Simulation summary

TaNi2Au (space group No. 119) by r2SCAN -> absolute value of the nuclear quadrupole coupling constant of gold 116 MHz, Au NQR frequency ν_NQR (highest line) 57.8 MHz
SrAgAs (space group No. 194) by HSE06 + spin-orbit coupling -> intrinsic carrier conc. (T = 300 K) 1.4e+15 per cm³, intrinsic carrier conc. (T = 600 K) 1.2e+17 per cm³, intrinsic carrier conc. (T = 900 K) 8.9e+17 per cm³
FeCo14Ir (space group No. 38) by r2SCAN + spin-orbit coupling -> MAE density 0.97 MJ/m³, magnetocrystalline anisotropy energy 0.072 meV per magnetic atom, anisotropy field B_a 1.3 T, magnetic hardness parameter κ 0.58, theoretical (BH)_max 713 kJ/m³
LaRhIr (space group No. 74), Ir-193 Mossbauer data by r2SCAN -> Ir quadrupole splitting -3.85 mm/s, V_zz(Ir) -24.9 ×10²¹ V/m², asymmetry parameter η of the Ir EFG tensor 0.14
Ba3SrMg2Si4O14 (space group Cm), holes by HSE06 + spin-orbit coupling (remark: The holes are so heavy that they may hop rather than move in bands, which the calculation assumes) -> (S²σ/τ)_max at T = 600 K 13 ×10¹⁰ W/(m K² s), (S²σ/τ)_max at T = 900 K 12 ×10¹⁰ W/(m K² s)
Ba2Ir2Ga5 (space group No. 123) by r2SCAN -> V_zz(Ir) 11.0 ×10²¹ V/m², asymmetry parameter η of the Ir EFG tensor 0.00, absolute value of the nuclear quadrupole coupling constant of iridium 217 MHz, Ir NQR frequency ν_NQR (highest line) 109 MHz
ZrFeCo (space group No. 74) by r2SCAN + spin-orbit coupling -> MAE density 0.57 MJ/m³, magnetocrystalline anisotropy energy 0.077 meV per magnetic atom, anisotropy field B_a 1.9 T, magnetic hardness parameter κ 1.13, theoretical (BH)_max 112 kJ/m³
Fr2BiF6 (space group No. 164) by r2SCAN -> effective mass of electrons in the (001) plane 6.6 m0, m_e* along c 9.4 m0
Rb2KF6 (space group No. 38) by r2SCAN -> volume per atom 20 A^3/atom
ThCr2Si2-type SrCo2Si2 (space group No. 139) by r2SCAN -> average linear thermal expansion coefficient at 300 K 9.8 10⁻⁶/K, mean coefficient of linear thermal expansion from 300 to 1000 K 10.5 10⁻⁶/K, full-QHA average linear expansion coefficient α at 300 K 10.3 10⁻⁶/K, electronic part of the thermal expansion 0.1 10⁻⁶/K, isochoric temperature derivative of pressure at 300 K 2.0 MPa/K
anatase TiO2 (space group No. 141), Cu_i defect by r2SCAN with HSE06 band edges (remark: further charges may be stable) -> emission peak energy for radiative electron capture in charge state +3 1.14 eV
Ba2LaTaO6 (space group No. 14), positive charge carriers (holes) by HSE06 + spin-orbit coupling -> (S²σ/τ)_max at T = 300 K 22 ×10¹⁰ W/(m K² s), (S²σ/τ)_max at T = 600 K 33 ×10¹⁰ W/(m K² s), (S²σ/τ)_max at T = 900 K 39 ×10¹⁰ W/(m K² s)
Al2(CN2)3 (space group No. 167), Co_Al defect, in equilibrium with the phases into which the crystal would decompose by r2SCAN with HSE06 band edges -> formation energy at the VBM for charge state +2 0.10 eV, formation energy at the VBM for charge state +1 0.00 eV
Zr(PO4)F (space group No. 15), Ta_Zr defect, in the growth that favours it most by r2SCAN with HSE06 band edges -> formation energy with the Fermi level at midgap 0.12 eV
1L-WSe2/1L-PbI2 by r2SCAN+rVV10 with HSE06 band edges -> CBO (WSe2 − PbI2) 0.814 eV
V2AuN (space group No. 166) by r2SCAN -> V_zz(Au) -18.1 ×10²¹ V/m², asymmetry parameter η of the Au EFG tensor 0.00
Bi2Sn5S8 (space group No. 164) by r2SCAN + spin-orbit coupling (remark: The undoped crystal's own electrons and holes change the coefficient by 10 μV/K or more up to 10²⁰ per cm³ at 300 K, up to 10²⁰ at 600 K and up to 10²⁰ at 900 K, and the second set's often at heavier doping and lower temperature too. Those values hang on the overlap, and on giving electrons and holes the same relaxation time. r2SCAN can close a real gap. HSE06 gives these bands no gap) -> ratio of c-axis electrical conductivity to relaxation time at 300 K without doping 5.1 ×10¹⁸ per Ω m s, ratio of c-axis electrical conductivity to relaxation time at 600 K without doping 4.0 ×10¹⁸ per Ω m s, ratio of c-axis electrical conductivity to relaxation time at 900 K without doping 3.4 ×10¹⁸ per Ω m s
Bi3AuO7 (space group No. 20) by r2SCAN -> V_zz(Au) 9.73 ×10²¹ V/m², asymmetry parameter η of the Au EFG tensor 0.17, absolute value of the nuclear quadrupole coupling constant of gold 129 MHz, Au NQR frequency ν_NQR (highest line) 64.6 MHz
VRhPdAu (space group No. 99) by r2SCAN -> absolute value of the nuclear quadrupole coupling constant of gold 61.6 MHz, Au NQR frequency ν_NQR (highest line) 30.8 MHz
RbSbBrF3 (space group No. 2), Sn_Sb defect by r2SCAN with HSE06 band edges (remark: further charges may be stable) -> (1-/1+) thermodynamic transition level above the valence band edge 1.69 eV, (1-/1+) thermodynamic transition level below the conduction band edge 3.09 eV
Sc4IrZn2Ga (space group R-3m) by r2SCAN -> V_zz(Ir) 4.08 ×10²¹ V/m², asymmetry parameter η of the Ir EFG tensor 0.00, absolute value of the nuclear quadrupole coupling constant of iridium 80.6 MHz, Ir NQR frequency ν_NQR (highest line) 40.3 MHz
La12Co6In (space group Im-3) by r2SCAN + spin-orbit coupling -> orbital magnetic moment of lanthanum with spins along c -0.005 μ_B
ordered Na0.5Li2.5Sn2 (space group No. 160), conduction electrons by HSE06 + spin-orbit coupling -> (S²σ/τ)_max at T = 900 K 7.0 ×10¹⁰ W/(m K² s)
Sr3Ga2O6 (space group No. 139), positive charge carriers (holes) by r2SCAN + spin-orbit coupling -> maximum PF/τ at 300 K with a Seebeck coefficient of at least 100 μV/K in magnitude 6.0 ×10¹⁰ W/(m K² s)
Bi(0001) on a wurtzite-type GaN(10−10) substrate by r2SCAN+rVV10 (remark: this method failed its lab check) -> contact angle (CA) 48 degrees
Nb2FeAu (space group P4/mmm) by r2SCAN -> Θ_CW 88 K
Mg2IrAg2 (space group No. 139) by r2SCAN -> absolute value of the nuclear quadrupole coupling constant of iridium 211 MHz, Ir NQR frequency ν_NQR (highest line) 106 MHz
monolayer WSSe (S side down) on Ir(110) by r2SCAN+rVV10 -> vacuum-level shift ΔE_vac upon sheet adsorption -0.931 eV
La3Ir2Pt2Si4 (space group No. 71) by r2SCAN -> V_zz(Ir) 2.37 ×10²¹ V/m², asymmetry parameter η of the Ir EFG tensor 0.35, absolute value of the nuclear quadrupole coupling constant of iridium 46.8 MHz, Ir NQR frequency ν_NQR (highest line) 23.9 MHz, V_zz(Pt) 48.1 ×10²¹ V/m², asymmetry parameter η of the Pt EFG tensor 0.14
Rb2Sr2(CO3)3 (space group I213) by r2SCAN -> Rb root mean square displacement (1D RMSD) at 298 K 0.136 Å, Sr root mean square displacement (1D RMSD) at 298 K 0.102 Å, C root mean square displacement (1D RMSD) at 298 K 0.103 Å, O root mean square displacement (1D RMSD) at 298 K 0.138 Å
PuNCl (space group No. 166) by r2SCAN+rVV10 -> ΔH_f -2.0 eV/atom
NpCl3F (space group C2/m) by r2SCAN+rVV10 -> E_exf 14.5 meV/Å^2, exfoliation energy 64 meV/atom, exfoliation energy without layer relaxation 19.6 meV/Å^2, monolayer E_vac − E_VBM 7.29 eV